Calculated properties

When Ca$_{2}$PtCuAl$_{4}$ (Amm2, #38) is calculated with r²SCAN, the Θ$_{D}$ (elastic) is 378.4 K.

We ran GGA-PBEsol on Al$_{3}$Sb$_{2}$Se (Immm, #71) and found that its Θ$_{D}$ (elastic) is 330.4 K.

When ScAgSe$_{2}$ (P3m1, #156) is calculated with GGA-PBEsol, the Θ$_{D}$ (elastic) is 206.1 K.

We ran r²SCAN on Mg$_{2}$CuAlTe$_{4}$ (I$\bar{4}$2m, #121) and found that its Θ$_{D}$ (elastic) is 216.2 K.

We ran GGA-PBEsol on B$_{4}$PAsSb$_{2}$ (Amm2, #38) (pressurized to 1 GPa) and found that its Θ$_{D}$ (elastic) is 589.8 K.

When HfZrOsCo (F$\bar{4}$3m, #216) is calculated with GGA-PBEsol, the Θ$_{D}$ (elastic) is 321.4 K.

When Pt$_{2}$MoTeSe$_{5}$ (Cm, #8) is calculated with GGA-PBEsol, the Θ$_{D}$ (elastic) is 200.2 K.

We ran r²SCAN on Li$_{7}$Cu (Cmmm, #65) (in the Ag$_{7}$Cu lattice) and found that its Θ$_{D}$ (elastic) is 274.9 K.